Calculated properties

We ran DFT-r2SCAN on cubic HfCoIrGa (space group F-43m) (remark: metallic, and in good metals electrons carry most of the heat) and found that its Pugh's ductility index (B/G) is 2.64, its compressional wave velocity is 4.63 km s⁻¹, its shear sound velocity is 2.32 km s⁻¹, its average speed of sound is 2.61 km s⁻¹, its Θ_D is 316 K and its minimal lattice thermal conductivity (k_min) is 0.85 W/m-K.

When Cr3Rh4Ge (space group I4/mmm) is calculated with DFT-r2SCAN, the volume scaling exponent of the magnetic moment is 1.04 and the B is 197 GPa.

When La4BiAs3 (space group Pmmm) is calculated with r2SCAN+rVV10 (remark: metallic, and in good metals electrons carry most of the heat), the Pugh's ductility index (B/G) is 1.63, the compressional wave velocity is 4.26 km s⁻¹, the shear sound velocity is 2.47 km s⁻¹, the average speed of sound is 2.74 km s⁻¹, the Θ_D is 260 K and the minimal lattice thermal conductivity (k_min) is 0.52 W/m-K.

We ran DFT-r2SCAN on rhombohedral SrNi2Ir (space group R-3m) (remark: metallic, and in good metals electrons carry most of the heat) and found that its Pugh's ductility index (B/G) is 2.47, its compressional wave velocity is 4.15 km s⁻¹, its shear sound velocity is 2.13 km s⁻¹, its average speed of sound is 2.38 km s⁻¹, its Θ_D is 264 K and its minimal lattice thermal conductivity (k_min) is 0.65 W/m-K.